Computed values

Compound, Space group, System, Theory, Remark, Result
K2YTe2F, Cmmm, -, PET-MAD-S 1.6 (machine-learned potential), without LO-TO splitting, highest-frequency Γ mode without LO–TO splitting 184 1/cm
zinc blende HgSe, -, +4.5% (001) biaxial strain, DFT (PBEsol), -, energy relative to the unstrained structure 12.61 meV atom⁻¹; average of the two in-plane principal stresses (tension taken as positive) 1.550 GPa
Si3Ge2Sn, P3m1, +0.5% (0001) biaxial strain, GW (G0W0 from PBE), -, calculated smallest valence-to-conduction band gap at the same k-point 0.566 eV
Mn2Ni4ZnGe, C2/m, uniaxial strain ε = -1.2% along [001], DFT-LDA, -, average DOS within approximately ±0.2 eV of the Fermi level 0.453 states/eV per atom; spin polarization P close to the Fermi level 4.80 %; largest on-site spin moment 3.426 Bohr magnetons
Co3Cu4Pt, P3m1, -, EAM (force field), -, elastic constant C44 45.71 GPa
Ca2SO, P4/mmm, -, vdW-DF-C09, -, enthalpy of formation -2.64 eV per atom
CoAg3, R-3m, -, TPSS, -, net magnetic moment μ 0.46 μ_B/atom
Ba4NiNbO8, Cmmm, -, DFT (r2SCAN), -, "calculated gap between occupied and unoccupied bands at the sampled k-points (may overestimate the band gap, reported as 0 below 0.1 eV) 0.22 eV"